crystal, case, theory, remark, result
a shorted capacitor of polar (Pca21) Hf0.5Zr0.5O2 (001) between Ti-ended TiN(111) electrodes, "8 cation planes thick, ordered alloy, rock-salt TiN strained to fit the film, single domain, polarization counted from cubic fluorite, with Ga in place of all the outermost cations and 1/2 O removed for each outermost cation at its top interface, polarized toward the top interface, planes counted from the interface that the polarization points away from", r2SCAN+rVV10, not checked against measurements; an interface reacted, DOS at the Fermi level in cation layer 7 0.014 per eV per cation; DOS at the Fermi level in cation layer 8 0.095 per eV per cation
(0001)-oriented wurtzite Zn0.67Mg0.33O between short-circuited aluminum-terminated IrAl(001) electrodes, "8 cation planes thick, ordered alloy with zigzag chains of the rarer cation, CsCl-type IrAl strained to fit the film, single domain, planes counted from the interface that the polarization points away from", r2SCAN+rVV10, not checked against measurements; the electrode is strained by up to 6.2%; an interface reacted, DOS at the Fermi level in cation layer 7 0.0099 per eV per cation; DOS at the Fermi level in cation layer 8 0.046 per eV per cation
a shorted capacitor of wurtzite Al0.67Sc0.33N (0001) between Ti-ended TiN(111) electrodes, "8 cation planes thick, ordered alloy with zigzag chains of the rarer cation, rock-salt TiN strained to fit the film, abrupt single-domain model, with Al in place of all the outermost cations at its top interface, polarized toward the top interface, planes counted from the interface that the polarization points away from", r2SCAN+rVV10, not checked against measurements; the electrode is strained by up to 5.6%, DOS at the Fermi level in cation layer 7 0.011 per eV per cation; DOS at the Fermi level in cation layer 8 0.0093 per eV per cation
(001)-oriented polar orthorhombic ZrO2 (space group Pca2_1) between short-circuited titanium-terminated TiB2(0001) electrodes, "AlB2-structure TiB2 strained onto a film of 8 cation planes, atomically abrupt contacts, single-domain state, zero of polarization at cubic fluorite, plane numbering follows the polarization direction", r2SCAN+rVV10, not checked against measurements; the film became distorted at an interface, DOS at the Fermi level in cation layer 7 0.096 per eV per cation; DOS at the Fermi level in cation layer 8 0.32 per eV per cation
"RuAl(001)/KNbO3(001)/RuAl(001) capacitor (P4mm film, Ru-terminated electrodes) under short-circuit boundary conditions", "film 16 cation planes thick, bottom/top terminal layers NbO2/KO, CsCl-type RuAl electrodes adopting the film's in-plane lattice parameter, abrupt, single-domain, polarization directed toward the upper interface, layer count begins at the interface the polarization points away from", r2SCAN+rVV10, not checked against measurements; the electrode is strained by up to 5.8%, DOS at the Fermi level in cation layer 7 0.00021 per eV per cation; DOS at the Fermi level in cation layer 8 5e-06 per eV per cation; DOS at the Fermi level in cation layer 9 0.00037 per eV per cation; DOS at the Fermi level in cation layer 10 1.7e-05 per eV per cation; DOS at the Fermi level in cation layer 11 0.0021 per eV per cation; DOS at the Fermi level in cation layer 12 0.00014 per eV per cation
shorted capacitor of wurtzite Al0.67Sc0.33N (0001) on Pt(111) and under W-ended WN(0001), "8 cation planes thick, ordered alloy with zigzag chains of the rarer cation, fcc Pt and NiAs-type WN strained to fit the film, abrupt single-domain model, polarized away from the top interface, planes counted from the interface that the polarization points away from", r2SCAN+rVV10, not checked against measurements, DOS at the Fermi level in cation layer 7 0.011 per eV per cation; DOS at the Fermi level in cation layer 8 0.021 per eV per cation
a shorted capacitor of wurtzite Al0.86B0.14N (0001) between Cu(111) electrodes, "8 cation planes thick, ordered alloy with zigzag chains of the rarer cation, fcc Cu strained to fit the film, abrupt single-domain model, planes counted from the interface that the polarization points away from", r2SCAN+rVV10, not checked against measurements; the electrode is strained by up to 6.1%, DOS at the Fermi level in cation layer 7 0.0041 per eV per cation; DOS at the Fermi level in cation layer 8 0.027 per eV per cation
a shorted capacitor of polar (Pca21) ZrO2 (001) between Ru(0001) electrodes, "8 cation planes thick, hcp Ru strained to fit the film, abrupt single-domain model, polarization counted from cubic fluorite, polarized from bottom to top, with one O moved from the film's outermost layer into the electrode at the top interface, one per 80 Å², neutral cell, planes counted from the interface that the polarization points away from", r2SCAN+rVV10, not checked against measurements; the electrode is strained by up to 5.5%, DOS at the Fermi level in cation layer 7 0.0069 per eV per cation; DOS at the Fermi level in cation layer 8 0.13 per eV per cation
a shorted capacitor of tetragonal (P4mm) BaTiO3 (001) between Pt(001) electrodes, "17 cation planes thick, ending in TiO2, fcc Pt strained to fit the film, abrupt single-domain model, with Sn in place of all the outermost cations at its top interface, polarized toward the top interface, planes counted from the interface that the polarization points away from", r2SCAN+rVV10, not checked against measurements, DOS at the Fermi level in cation layer 7 5.7e-06 per eV per cation; DOS at the Fermi level in cation layer 8 6.7e-08 per eV per cation; DOS at the Fermi level in cation layer 9 1.5e-06 per eV per cation; DOS at the Fermi level in cation layer 10 9.1e-08 per eV per cation; DOS at the Fermi level in cation layer 11 1.8e-05 per eV per cation; DOS at the Fermi level in cation layer 12 4.6e-06 per eV per cation